First-principles data

| Crystal | Symmetry | System | Functional | Remark | Result |
|---|---|---|---|---|---|
| isolated Y⁰–Hg⁰ atom pair | - | lowest electronic state found, classical scattering by the repulsive part of the potential, Y striking Hg at rest, by laboratory energy | scalar-relativistic r2SCAN | not checked against measurements | stopping cross section due to elastic nuclear collisions at 144 eV 333 eV Å²; stopping cross section due to elastic nuclear collisions at 433 eV 641 eV Å²; stopping cross section due to elastic nuclear collisions at 1443 eV 1230 eV Å²; stopping cross section due to elastic nuclear collisions at 4330 eV 2040 eV Å² |
| substitutional S on the Ni site at the Σ5(210)[001] symmetric tilt grain boundary of CsCl-type NiAl | - | 2.73 solute atoms per nm² | r²SCAN | the solute changed the boundary's structure | minimum S-Ni distance 2.19 Å; minimum S-Al distance 2.29 Å; Bader charge of the S solute -1.52 e; GB expansion along the plane normal, referenced to the clean GB 0.21 Å |
| clean Ru(0001) surface after uptake of 15.9 F atoms/nm² | - | 0.76 nm² cell | r2SCAN+rVV10 | - | initial-state mean Bader charge of the surface ruthenium atoms that go on to bond 3 added F -0.06 e; mean net atomic charge (Bader) after modification, surface Ru with 3 added F neighbours 0.57 e; average backbond length to Ru before the modification for surface Ru bound to 3 of the added F (intact backbonds only) 2.656 Å; mean interatomic distance along intact Ru–Ru back bonds in the modified surface, for surface Ru binding 3 added F 2.654 Å |
| anatase TiO₂ supercell of 16 formula units with 1 Ga substituting for Ti and 1 Cl for O | - | lowest arrangement found, stress-free, space group P1, the ideal anatase cell's axes a ≤ b | GGA-PBEsol | not checked against measurements; includes local shifts around the defects | mean Ti polar displacement along the a axis 0.026 Å; b component of the average Ti polar displacement 0.032 Å; site-averaged Ti polar displacement δ_c 0.020 Å |
| SiOCH, modeled as methylated amorphous SiO₂ with 2.8 Si-CH₃ and 1.4 OH per nm² | - | reaction O-H* + Ru(EtCp)(dmpd) → O-Ru(EtCp)* + Hdmpd (Ru(EtCp)(dmpd) = (2,4-dimethylpentadienyl)(ethylcyclopentadienyl)ruthenium) at a full inhibitor layer of (dimethylamino)trimethylsilane (bound by SiMe3(NMe2) + H* → SiC3H9* + C2H7N; 0.7 per nm²), 1.45 nm² cell, gas at 10 Pa | transition-state theory on optB88-vdW//r2SCAN+rVV10 | not checked against measurements; from a constrained structure, not a true saddle; one patch of a glass that a learned potential made; the slab may have a lower form; the top may be a constrained point on the way into the layer; with estimated vibrations | Arrhenius E_a of the reaction from the adsorbed state at 250 °C 1.62 eV; log10 of the rate constant from the adsorbed state in s⁻¹ at 250 °C -1.9; log10 of the rate constant of the reverse reaction in s⁻¹ at 250 °C 4.0; base-10 logarithm of the reactive sticking coefficient, 250 °C -13.5 |
| PdCoP | P4/nmm | r2SCAN structure | r2SCAN + SOC + Boltzmann transport with a constant mean free path | the same calculation in r2SCAN missed its lab check; the mean Hall coefficient's sign depends on the scattering that is assumed | weak-field ordinary Hall coefficient at 295 K with the magnetic field along the a axis -14.0 ×10⁻¹⁰ m³/C; initial slope dρ_H/dB of the ordinary Hall resistivity at 295 K for B ∥ c (negative if electron-like) -14.7 ×10⁻¹⁰ m³/C; directional mean of the ordinary Hall coefficient for ω_cτ ≪ 1 at 295 K (R_H < 0 for electrons) -14.2 ×10⁻¹⁰ m³/C |
| reaction RhCl(PF3)2(g) + 1/6 Al(CH3)3(g) → Rh(s) + 1/6 AlCl3(g) + 2 PF3(g) + 1/2 CH3Cl(g) | - | - | rev-vdW-DF2 | this method missed its lab check, putting depositions too far uphill | ΔE_rxn (electronic) -0.53 eV; Gibbs reaction energy at 200 °C, all gases at 1 bar each -1.60 eV; Gibbs reaction energy at 300 °C, all gases at 1 bar each -1.81 eV; Gibbs reaction energy at 400 °C, all gases at 1 bar each -2.00 eV |
| AlMe3 adsorbed on Si0.5Ge0.5(100)-(2×1), with one Cl on each dimer atom | - | coverage 0.82 per nm², intact | r2SCAN+rVV10 in VASP | not checked against measurements; one random arrangement of the alloy; at best metastable, as a reacted form is lower in r2SCAN+rVV10 | binding energy relative to ½ Al2Me6(g) (negative = more stable than the free dimer) 0.14 eV |
| 2H-WS₂ (space group P63/mmc) with N replacing 1.56% of the S atoms (5.7×10²⁰ cm⁻³) | - | bulk layered crystal, periodic array of neutral dopants, at the undoped r2SCAN+rVV10 lattice, no spin-orbit coupling | TASK on r2SCAN+rVV10 geometries | not checked against measurements | doping-induced valence band edge shift (aligned at the host cores) 0.148 eV; spectral weight P_Km(k) of the valence band edge state 86 %; atom-projected weight of N at the valence band edge E_V 4.1 %; shift of the conduction band minimum on doping, referenced to the host atomic cores 0.047 eV; unfolded spectral weight of the conduction band minimum 95 %; percentage contribution of nitrogen to the conduction band minimum (CBM) 0.2 % |
| a-InGaO (In:Ga = 3:1) | - | O atom (bonded to 2 In and 1 Ga; 3.45 Å from the defect) at an O vacancy (charge 0; the missing O was bonded to 2 In and 1 Ga; nearest metals Ga at 1.6 Å, In at 2.0 Å, In at 2.2 Å, Ga at 3.0 Å and In at 3.5 Å) | r²SCAN | not checked against measurements; a learned potential made the glass; with the core hole its sign may differ | initial-state contribution to the O 1s binding energy shift from the average over O atoms in the defect-free film -0.10 eV; ΔE_B(O 1s, initial state) with respect to the same site in the defect-free cell -0.06 eV |
| β-Si₃N₄(0001) with 6.0 OH/nm² and 6.0 NH/nm² | - | reaction O-H* + Ru(cymene)(chd) → O-Ru(cymene)(chd·H)* (Ru(cymene)(chd) = (1,3-cyclohexadiene)(p-cymene)ruthenium), 1.50 nm² cell | ωB97M-V//r2SCAN+rVV10 | r2SCAN+rVV10 missed its lab check on barriers; a lower path may exist; the slab has a lower form | energy barrier with respect to the adsorbed state 1.73 eV; TS energy relative to separated reactants 0.71 eV |
| elementary step C2* → 2C* on CoAl(110) terminated by both Al and Co | - | - | harmonic transition-state theory on RPBE//rev-vdW-DF2 | the saddle has no imaginary mode on a rigid slab; the surface itself rearranges | log10 of the site-normalized backward rate constant in s⁻¹ at unit coverages, 300 °C -1.2 |
| otherwise clean Si(001)-2×1 with an in-plane strain of +3.0% | - | reaction Cl* + H* → HCl(g) (recombinative desorption) at neighbouring atoms of two dimers in one row (Si-Cl and Si-H), 2.51 nm² cell | rev-vdW-DF2//r2SCAN+rVV10 | not checked against measurements; a bare dimer is flat rather than buckled in some state; on this stretched face a flat dimer may be lower | ΔE to the non-interacting products (reaction energy) 2.58 eV; ΔE_rxn (adsorbed products, before desorption) 2.14 eV; desorption energy of the volatile product 0.43 eV |
| (1,3-cyclohexadiene)(methylcyclopentadienyl)iridium adsorbed on bare Ir(111) | - | coverage 0.98 per nm², intact | rev-vdW-DF2 | partly dissociated, with a bond stretched by over 18% | shortest bond length between adsorbate Ir and surface Ir 2.65 Å |
| low-density non-crystalline InGaZnO₄ (mass density 4.75 g/cm³) | - | Ga atom (bonded to 4 O; 2.94 Å from the defect) at interstitial H (charge +1; as a hydroxyl; nearest metals Zn at 2.3 Å, Zn at 2.4 Å, In at 2.6 Å, Zn at 2.7 Å and Ga at 2.9 Å) | HSE06 on r2SCAN geometries | such values missed their lab check; a learned potential made the glass | ⁷¹Ga C_Q -19.5 MHz |
| Ru₂CaGe₂ | I4/mmm | r2SCAN structure | HSE | - | average Fermi velocity 5.14 ×10⁵ m/s |
| 2H-WSe2 | P63/mmc | Cd on W's site, with the pure elements as reservoirs | r2SCAN+rVV10 with HSE06 band edges | not checked against measurements | ΔH_f (E_F = E_VBM + E_g/2) 4.21 eV; favored charge state for the Fermi level at the gap center -1 e |
| H interstitial in amorphous In-Ga-Sn-O (In:Ga:Sn = 4:1:1) | - | charge -1, with H bonded to In at 1.79 Å, In at 2.07 Å, and 2.20 Å from the nearest O | r²SCAN | a learned potential made the glass; this method's wavenumbers just missed their lab check | highest hydrogen mode frequency, harmonic 1506 cm-1; Bader charge on H -0.38 e |
| amorphous In-Ga-Zn oxide (In:Ga:Zn = 1:1:4) | - | In atom (with a share of the trapped electrons; neighbours O at 2.08, 2.12 and 2.15 Å; nearest metal In at 2.77 Å; 4.23 Å from the defect) at interstitial H (charge -1; as a hydroxyl; nearest metals Ga at 2.5 Å, Zn at 2.7 Å, In at 2.8 Å, Ga at 3.4 Å and Zn at 3.6 Å) | r²SCAN | a learned potential made the glass; metals trap two of the electrons, and in HSE06 such forms are almost never as stable as charge +1; includes a lasting rearrangement of the glass | increase in s-electron count within the atomic sphere relative to the same atom without the defect 0.13 |
| O dangling bond (backed by one Si) with added H near the interface of SiO2 on the polar faces of 4H-SiC | - | 3.3 Å into the amorphous SiO2 from interface 1, the Si face, (0001), of 4H-SiC against SiO2 | HSE | one site in one model; shallow levels aren't counted; a lower structure may be missing | stable charge state q for all Fermi levels in the 4H-SiC gap 0.00 e |
| Br in place of one Si atom in the top plane of the Si-terminated Mo3Si(110) surface | - | Br relaxes off the site | rev-vdW-DF2 | this method missed its lab check on pure metals | ΔE for host + HBr(g) → host with Br replacing one Si + ½ H₂(g) + Si(s) 0.20 eV; solute segregation energy (zero at the corresponding site 3.2 Å deep, negative where this site is more stable) -4.84 eV |
| HfO2 | P42/nmc | interstitial Mg | HSE | this charge state isn't settled | shortest Mg–O bond length, q = +2 1.99 Å; shortest Mg–O bond length, q = 0 1.96 Å |
| Pt (111), bare | - | reaction BuSH → C4H9S* + H* (by C-H scission; BuSH = butanethiol), 1.07 nm² cell | rev-vdW-DF2//r2SCAN+rVV10 | r2SCAN+rVV10 missed its lab check on barriers; its electronic state is in doubt | energy barrier with respect to the adsorbed state 0.92 eV; TS energy relative to separated reactants -0.75 eV |
| amorphous InGaZnO_x (In/Ga/Zn molar ratio 4/1/1) | - | O atom (of those within 4 Å) whose 1s level changes most at an O vacancy holding one H (charge +1) | r2SCAN ΔSCF | not checked against measurements; a learned potential made the glass; without the cell's charged background, about 0.2 eV higher per unit of positive charge; some sites include a lasting rearrangement of the glass | O 1s BE shift vs. the defect-free film's O mean (average of 12 sites) 0.35 eV; O 1s core-level shift (CLS) from the mean O 1s BE of the defect-free film, minimum across 12 sites -0.09 eV; O 1s core-level binding energy shift relative to the O average in the defect-free film (maximum over 12 sites) 0.89 eV |
| aqueous half-reaction [MoO2F(OH)(H2O)2] + H⁺ + e⁻ ⇌ [MoOF(OH)2(H2O)2] | - | - | PBE0-D3(BJ)/SMD//B3LYP-D4 with no outer waters | the same calculation in ωB97M-V/SMD missed its lab check; the method's mean absolute error on like measurements is 0.38 V | standard electrode potential relative to the standard hydrogen electrode (SHE) 0.09 V |
| a-InGaZnO (In:Ga:Zn = 3:1:1) with one O atom replaced by F | - | at an O site originally bonded to Ga at 1.86 Å, Zn at 2.06 Å, In at 2.34 Å, In at 2.48 Å | HSE | a learned potential made the glass; not checked against measurements; one site in one model | transition level (+/−) below E_c -1.20 eV |
| m-ZrO₂ | - | carbon at an interstitial site, charge +1, spin 1/2, about C1 symmetry, nucleus: C with 2 O at 1.40 Å and 2 Zr at 2.34 to 2.39 Å, part of the defect and with the most spin | PBEsol on HSE06 geometries | this charge is never the stable one | A_iso(¹³C) 78.8 MHz; dipolar part of the ¹³C hyperfine interaction, (A∥ − A_iso)/2 52.6 MHz; Voronoi spin population of the atom 0.493 electrons |
| OH-terminated amorphous Al₂O₃ (7.2 OH nm⁻²) | - | reaction EtOH → OEt* + H* (by O-H scission; EtOH = ethanol), 1.11 nm² cell, gas at 10 Pa | transition-state theory on ωB97M-V//r2SCAN+rVV10 | r2SCAN+rVV10 missed its lab check on sticking probabilities; one patch of a glass that a learned potential made; the product can fall back, so it assumes a further step that takes 1 s; the product is barely a minimum; the slab has a lower form; with estimated vibrations | log10 of the net rate per site in s⁻¹ at 150 °C, ignoring competing reactions -7.2; log10 of the net rate per site in s⁻¹ at 250 °C, ignoring competing reactions -8.2; log10 of the net rate per site in s⁻¹ at 350 °C, ignoring competing reactions -9.0; log10 of the net rate per site in s⁻¹ at 450 °C, ignoring competing reactions -9.6 |
| gaseous BMe2(SMe) | - | name: (methanethiolato)dimethylborane | ωB97M-V without VV10//ωB97X-D3(BJ) | not checked against measurements | average static electronic dipole polarizability 11.2 Å³ |
| amorphous hydrogenated silicon-rich nitride (SiN:H) with 13 atomic percent hydrogen (simulation cell Si₅₂N₅₆H₁₆) | - | reaction Si-N + NH3 → Si-NH2 + H-N of one molecule with one Si-N bond, at one 1.71 Å bond picked as typical, with the attacked Si bonded to 1 H and 3 N, and the leaving N to 3 Si at angles of 115° and 118° to the bond, in the product | r2SCAN+rVV10 | the glass is a bond-switching model; other bonds change too; the attacked bond doesn't fully break | r(Si_attacked–N_leaving) 2.01 Å; internuclear distance r between the attacked silicon and the nitrogen of the attacking molecule 1.82 Å; r(N_mol···H_transferred) 2.74 Å; leaving N–transferred H separation 1.03 Å |
| Si–O bond cleavage in the borosilicate glass cluster model Si(OH)₃–OB(OH)₃⁻ by aqueous HF₂⁻ | - | 3 further explicit waters, etchant at 1 mol/L, associative path | ωB97M-V/C-PCM//B3LYP-D4 | this method missed its lab check; continuum solvation is poor at so high a charge | Gibbs free energy of association of the separated reactants into the reactant complex at 25 °C 6.3 kJ/mol; G(TS1) − G(separated reactants) for Si–F formation at 25 °C 55.4 kJ/mol; ΔG of the adduct intermediate with respect to the separate reactants at 25 °C 47.9 kJ/mol; Gibbs free energy of TS2 (Si–O bond cleavage with 2 H transfers) relative to the separated reactants at 25 °C 57.4 kJ/mol; G(product complex) − G(separated reactants) at 25 °C 0.7 kJ/mol |
| ordered Ge₀.₂₅Si₀.₇₅ | P-4m2 | substitutional platinum impurity at the germanium site, an ordered alloy, in the growth that favours it most, with chemical potentials relative to the elements of -1.38 eV for Pt and 0 eV for Ge | r2SCAN with HSE06 band edges | not checked against measurements | charge-state +2 formation energy (E_F at the VB maximum) 1.33 eV; charge-state +1 formation energy (E_F at the VB maximum) 1.30 eV; charge-state 0 formation energy (E_F at the VB maximum) 1.55 eV; charge-state -1 formation energy (E_F at the VB maximum) 2.43 eV; ΔH_f (E_F = E_VBM + E_g/2) 1.55 eV |